First-principles data

1. dipolar dissociation (DD) channel e⁻ + ZrCl3I → I⁻ + [ZrCl3]⁺ + e⁻ (gas phase): ωB97M-V//ωB97X-D3(BJ) (remark: not checked against measurements) thermodynamic threshold energy at 0 K 8.21 eV